Compound, Space group, Method, Direct absorption edge (α = 1 μm⁻¹) [eV], Calculated onset–gap separation (E_onset − E_gap) [eV], Direct absorption edge (α = 10 μm⁻¹) [eV], 589 nm absorption coefficient due to k-conserving transitions [per μm], "Ideal solar cell efficiency η (thickness L = 0.5 μm, direct absorption) [%]"
NH4GdP4O12, C2/c, r2SCAN shifted to the HSE06 gap, 7.59, 0.06, 9.83, 0.00, 0.0
K2ReBr4Cl2, C2/m, r2SCAN+rVV10 shifted to the HSE06 gap, 3.08, 0.40, 3.19, 0.00, 2.7
Bi2(SO4)3, R-3, r2SCAN shifted to the HSE06 gap, 5.98, 0.00, 6.00, 0.00, 0.0
calcium tungsten oxide (Ca2WO5), P21/c, r2SCAN shifted to the HSE06 gap, 4.39, 0.15, 4.73, 0.00, 0.0
NaMg2(SO3)2(OH)·H2O, P-1, r2SCAN+rVV10 shifted to the HSE06 gap, 6.64, 0.16, 7.08, 0.00, 0.0
MnHCO3, P21/c, r2SCAN+U+rVV10 shifted to the HSE06 gap, 3.28, 0.12, 5.88, 0.00, 1.8
Ra3CdGe2O8, P-3m1, r2SCAN shifted to the HSE06 gap, 4.75, 0.32, 5.40, 0.00, 0.0
Ca3Al2TiSi3O13F2, P-1, r2SCAN shifted to the HSE06 gap, 4.95, 0.06, 5.23, 0.00, 0.0
strontium cerium vanadium oxide (SrCeV2O8), I-4m2, r2SCAN shifted to the HSE06 gap, 3.08, 0.02, 3.16, 0.00, 3.6
CuTaO3F, P-1, r2SCAN shifted to the HSE06 gap, 4.32, 0.10, 4.34, 0.00, 0.0
tungsten oxide (WO3), P21/c, r2SCAN shifted to the HSE06 gap, 3.68, 0.57, 4.08, 0.00, 0.8
C14H18CuIN4S2, C2/c, r2SCAN+rVV10 shifted to the HSE06 gap, 3.31, 0.00, 3.39, 0.00, 2.1
C4HCl2NO2, P21/c, r2SCAN+rVV10 shifted to the HSE06 gap, 3.36, 0.11, 3.44, 0.00, 2.0
Cd2UWO8, Cmmm, r2SCAN shifted to the HSE06 gap, 3.74, 0.41, 4.19, 0.00, 0.6
C36H30Br2MnO2P2, P1, r2SCAN+rVV10 shifted to the HSE06 gap, 4.37, 0.19, 5.50, 0.00, 0.0
ZnAlPS, R3m, r2SCAN shifted to the HSE06 gap, 3.44, 0.44, 4.47, 0.00, 1.6
Sr3MgSi2O8, C2/c, r2SCAN shifted to the HSE06 gap, 7.01, 0.43, 7.75, 0.00, 0.0
gadolinium hafnium oxide (Gd2HfO5), C2/c, r2SCAN shifted to the HSE06 gap, 6.12, 0.20, 6.30, 0.00, 0.0
C13H11BrO2S, P-1, r2SCAN+rVV10 shifted to the HSE06 gap, 4.08, 0.03, 4.43, 0.00, 0.0
silver chromium fluoride (Ag2CrF5), Immm, r2SCAN+U shifted to the HSE06 gap, 4.43, 1.01, 5.27, 0.00, 0.1
strontium chromium fluoride (SrCrF5), P21/c, r2SCAN+U shifted to the HSE06 gap, 5.45, 0.32, 6.99, 0.00, 0.0
C4H8N2O2, Pbca, r2SCAN+rVV10 shifted to the HSE06 gap, 6.15, 0.11, 6.31, 0.00, 0.0
calcium europium bromide (CaEuBr4), P2/m, r2SCAN+rVV10 shifted to the HSE06 gap, 3.39, 0.06, 7.62, 0.00, 1.8
Co2As2O7, P1, r2SCAN+U shifted to the HSE06 gap, 4.24, 0.49, 5.25, 0.00, 0.1
C11H18N6, P-1, r2SCAN+rVV10 shifted to the HSE06 gap, 5.92, 0.06, 6.10, 0.00, 0.0
cesium rubidium vanadium oxide (Cs2Rb2V2O7), C2/m, r2SCAN shifted to the HSE06 gap, 5.24, 0.12, 5.29, 0.00, 0.0
strontium mercury iodide (Sr2HgI4), R-3m, r2SCAN+rVV10 shifted to the HSE06 gap, 4.25, 0.18, 4.61, 0.00, 0.0
calcium vanadium oxide (CaVO2), R-3m, r2SCAN+U shifted to the HSE06 gap, 3.42, 0.12, 4.10, 0.00, 1.6
TlCdVF6, Imma, r2SCAN+U shifted to the HSE06 gap, 4.57, 0.92, 5.95, 0.00, 0.1
BaPbGeO4, P212121, r2SCAN shifted to the HSE06 gap, 4.81, 0.08, 4.84, 0.00, 0.0
lithium manganese tantalum oxide (Li3MnTaO6), C2, r2SCAN+U shifted to the HSE06 gap, 4.01, 0.23, 4.25, 0.00, 0.0
La2CuZrO6, P21/m, r2SCAN shifted to the HSE06 gap, 3.29, 0.10, 3.57, 0.00, 2.3